DFT results

pristine amorphous InGaZnO4, etch step CH2F2(g) → CH2F (on 1 O) + F (on 2 Zn) (CH2F2 breaking its C-F bond), A_cell = 1.16 nm² by r2SCAN+rVV10 (remark: one patch of a glass that a learned potential made) => highest occupied level of the slab relative to the vacuum level before reaction -7.24 eV, slab LUMO energy vs. vacuum before the reaction step -5.32 eV, change in outward dipole moment per cell from the initial surface to the transition state 0.09 e Å
a free-standing (111) film of 5 cation layers cut from polar orthorhombic (Pca21) ZrO2, polar axis c, at +3% biaxial strain, with 1 × (OH⁻ added on the positive face and H⁺ added on the negative face) per 49 Å² cell by r2SCAN on r2SCAN+rVV10 geometries (remark: not checked against measurements) => surface formation energy (mean of both faces, relative to the equally strained crystal and free H2O at 0 K) 1.10 J/m², energy relative to the bulk monoclinic (P21/c) phase without strain and free H2O at 0 K 430.8 meV per cation, E_rel of the parent bulk at equal strain (ref. unstrained bulk m-phase, P21/c) 98.3 meV per cation, ΔE_rxn per pair of charges added to the faces (clean-slab reference, H2O consumed, exothermic if negative) -1.691 eV
single N-for-O substitution in an amorphous oxide with cation composition In:Ga:Zn = 1:1:2, O site, d(Ga–O) = 1.80, 1.88 Å and d(Zn–O) = 1.96 Å in the defect-free cell by HSE06 (remark: a learned potential made the glass; not checked against measurements, and a related check on crystals missed; a single hole may be bound too weakly; one site in one model) => effective electron correlation energy (U) 0.53 eV
Mo1 Si2 [No. 139], (211) surface plane, outer planes as cut: Si/Si/Mo/Si at depths of 0.0/0.5/0.9/1.4 Å, axes: 3.2 × 3.2 × 7.9 Å by optB88-vdW//rev-vdW-DF2 (remark: not checked against measurements) => E_vac − EF 5.19 eV [experimental value: Mo1 Si2 (I4/mmm): work function 4.73 eV]
dissociative attachment of a free electron to Si(GeH3)F3 (gas phase, products Si(GeH3)F2⁻ and F) by B2GP-PLYP-D3(BJ)//ωB97X-D3(BJ) (remark: not checked against measurements) => thermochemical threshold Eth(0 K) 4.74 eV
sinoite (Si2N2O), defect pair of N on the O site and an O monovacancy (NO–VO), charge +2, spin 1/2, about Cs symmetry, nucleus: N with 2 Si at 1.68 Å, part of the defect and with the most spin by r2SCAN on HSE06 geometries => ¹⁴N nuclear quadrupole coupling constant 5.14 MHz, integrated spin magnetization in the atom's Voronoi volume 0.776 electrons
the gas-phase dissociation TiF4(NCMe)⁻ (in loosely held pieces) → TiF3(NCMe) + F⁻, NCMe: acetonitrile by ωB97M-V//ωB97X-D3(BJ) (remark: not checked against measurements) => dissociation energy D_0 3.65 eV
Rh [Fm-3m], Pt on Rh's site by r2SCAN (remark: the same calculation in PBEsol missed its lab check) => V_rel 1.5 Å^3, strain derivative of the formation energy under tensile biaxial strain in the (111) plane -40 meV/%, dE_f/dε (uniaxial stress ∥ [100], tensile ε > 0) -10 meV/%
4H-SiC [No. 186], Ti interstitial (Ti_i), spin-polarized, total moment 0 μB at charge state +4 and 1 μB at charge state +3 by HSE06 (remark: an unsure charge correction) => (4+/3+) charge transition level above the VBM 0.18 eV, (4+/3+) charge transition level below the CBM 2.96 eV
aqueous conversion of [WO(O2)(OH)2(H2O)2] (distorted pentagonal bipyramidal, singlet, ligand bound by 2 O) to [WO(O2)(OH)2(H2O)] (octahedral, singlet, ligand bound by 2 O), balanced by liquid water; ligand, in any protonation state: peroxide by r2SCAN-D4/SMD//B3LYP-D4 with no outer waters (remark: not checked against measurements) => ΔG° at 25 °C 4.8 kJ/mol
bare β-Ga2O3(010), C atom (in C5HF6O2; bonded to O and 2 C) of reacted hexafluoroacetylacetone (enol) (split into C5HF6O2 (on Ga and O) and H (on O)), coverage 0.73 per nm² by r2SCAN on r2SCAN+rVV10 geometries (remark: the surface is metastable, as it has a lower form; other products may be lower; less sure, as electrons probably drifted into a level that the hole pulls down) => Bader atomic charge q(C) in the core-hole final state, hole charge counted -0.09 e, Bader electrons gained by the adsorbate upon core-hole creation (overestimates the charge transfer) 0.34
cleavage of the Si–Ge bond by aqueous OH⁻ in the SiH(OH)2-GeH3 cluster model of SiGe, 3 additional explicit water molecules, 1 M etchant, associative mechanism by DLPNO-CCSD(T)/CBS//B3LYP-D4 plus ωB97M-V/SMD solvation (remark: this method missed its lab check; in ωB97M-V/SMD it lies below a neighboring minimum, so is no barrier from that side) => Gibbs free energy of TS2 (Si–Ge bond cleavage) relative to the separated reactants at 25 °C 2.8 kJ/mol
C dangling bond on a top-layer C_Si antisite back-bonded to three C atoms near the polar-face SiO2/4H-SiC interface (model 4), 0.9 Å into the 4H-SiC from interface 1, the Si face, (0001), of 4H-SiC against SiO2, total charge 0, reaction: C• + HCl → C-Cl + H by RPBE + transition-state theory with a kT/h prefactor (remark: one path at one site in one model; not checked against measurements) => log10 of the ZPE-corrected forward rate constant in s⁻¹ at 125 °C -2.6, log10 of the ZPE-corrected forward rate constant in s⁻¹ at 400 °C 3.9
Cu4 adsorbed on single-layer 1T-HfS2, lowest-energy structure found, unreacted with the surface by HSE06+D3(BJ)//r2SCAN+rVV10 (remark: the same calculation in r2SCAN+rVV10 missed its lab check; the program warned about an electronic state) => energy gain per atom on clustering of isolated adatoms (positive if clustering is favorable) -0.10 eV, binding energy per atom relative to free atoms (positive = bound) 2.33 eV, fragmentation energy into adsorbed clusters of 2 and 2 atoms 0.76 eV
a-SiO2 (4.1 OH/nm²), tetrakis(ethylmethylamido)hafnium adsorbed on a full inhibitor layer of bis(dimethylamino)dimethylsilane (bound by SiMe2(NMe2)2 + H* → SiC4H12N* + C2H7N; 2.1 per nm²), less one molecule per cell,, in-plane cell area 1.45 nm² by transition-state theory on ωB97M-V//r2SCAN+rVV10 (remark: not checked against measurements; one patch of a glass that a learned potential made; the reference layer relaxed to a lower form; the slab has a lower form; with estimated vibrations) => Arrhenius parameter Ea of molecular desorption at 250 °C 0.89 eV, log10 of the rate constant for non-dissociative desorption in s⁻¹ at 150 °C 9.8, log10 of the rate constant for non-dissociative desorption in s⁻¹ at 250 °C 11.9
gas-phase oxidative addition MoCp(CO)(NO) + H2O → MoHCp(OH)(CO)(NO) by transition-state theory with Eckart tunneling on ωB97M-V//ωB97X-D3(BJ) (ωB97X-V for some structures) (remark: this method missed its lab check on rates; may be far slower at low pressure) => log10 P_rxn (per collision, T = 100 °C, high-pressure limit) -6.1, log10 P_rxn (per collision, T = 200 °C, high-pressure limit) -5.9, log10 P_rxn (per collision, T = 300 °C, high-pressure limit) -5.6, log10 P_rxn (per collision, T = 400 °C, high-pressure limit) -5.4